{"compound": "amorphous InGaO_x (In/Ga = 1/5)", "system": "H atom (neighbours Ga at 1.57 Å (which has 3 O); nearest O at 2.44 and 2.50 Å) at interstitial H (charge -1; as H on metal; nearest metals Ga at 1.6 Å, Ga at 2.3 Å, Ga at 2.4 Å, Ga at 2.9 Å and In at 3.2 Å)", "method": "HSE06 on r²SCAN geometries", "remark": "such values missed their lab check, which had only other elements; a learned potential made the glass; usually not the lowest form at this charge", "NQCC C_Q for ²H [MHz]": 0.082, "EFG tensor asymmetry": 0.09}
{"compound": "non-crystalline InGaZnO4", "system": "H atom (neighbours Zn at 1.77 Å (which has 4 O), In at 1.85 Å (4 O); nearest O at 2.45 and 2.54 Å) at an O vacancy holding one H (charge -1; as H on metal; the missing O was bonded to 2 In, 1 Ga and 1 Zn; nearest metals In at 1.8 Å, Zn at 1.9 Å, Ga at 2.3 Å, In at 2.6 Å and Zn at 3.0 Å)", "method": "r2SCAN", "remark": "such values missed their lab check, which had only other elements; a learned potential made the glass; it may ionize in a larger cell; metals trap two of the electrons, and in HSE06 such forms are almost never as stable as charge +1", "NQCC C_Q for ²H [MHz]": 0.039, "EFG tensor asymmetry": 0.83}
{"compound": "amorphous oxide with a metal composition of In:Ga:Zn = 1:2:1", "system": "H atom (of a hydroxyl; nearest O at 0.989 and 1.75 Å; its O has Ga at 1.84 Å (which has 4 O), Zn at 2.11 Å (5 O)) at an O vacancy holding two H (charge +2; as one H on metal and a hydroxyl; the missing O was bonded to 2 Ga and 1 Zn; nearest metals Ga at 1.7 Å, Zn at 2.1 Å, Ga at 2.9 Å, Ga at 3.1 Å and Zn at 3.3 Å)", "method": "HSE06 on r²SCAN geometries", "remark": "such values missed their lab check, which had only other elements; a learned potential made the glass; includes a lasting rearrangement of the glass", "NQCC C_Q for ²H [MHz]": 0.219, "EFG tensor asymmetry": 0.12}
{"compound": "amorphous InGaO_x (In/Ga = 2/1)", "system": "H atom (neighbours Ga at 1.55 Å (which has 4 O); nearest O at 2.56 and 2.61 Å) at an O vacancy holding one H (charge -1; as H on metal; the missing O was bonded to 1 In and 2 Ga; nearest metals Ga at 1.7 Å, Ga at 1.9 Å, In at 1.9 Å, In at 3.2 Å and In at 3.3 Å)", "method": "LAK on r²SCAN geometries", "remark": "such values missed their lab check, which had only other elements; a learned potential made the glass; it may ionize in a larger cell; metals trap two of the electrons, and in HSE06 such forms are almost never as stable as charge +1", "NQCC C_Q for ²H [MHz]": 0.078, "EFG tensor asymmetry": 0.08}
{"compound": "amorphous In-Ga-Zn oxide (In:Ga:Zn = 3:2:1)", "system": "H atom (neighbours Ga at 1.60 Å (which has 3 O), Zn at 2.24 Å (4 O); nearest O at 2.53 and 2.54 Å) at an O vacancy with one H 2.0 Å away (charge -1; as H on metal; the missing O was bonded to 3 In and 1 Ga; the metals nearest to the vacant site are Ga at 1.8 Å, In at 1.8 Å, In at 2.2 Å, In at 2.4 Å and Ga at 3.8 Å)", "method": "HSE06 on r²SCAN geometries", "remark": "such values missed their lab check, which had only other elements; a learned potential made the glass; it may ionize in a larger cell; metals trap two of the electrons, and in HSE06 such forms are almost never as stable as charge +1", "NQCC C_Q for ²H [MHz]": 0.070, "EFG tensor asymmetry": 0.10}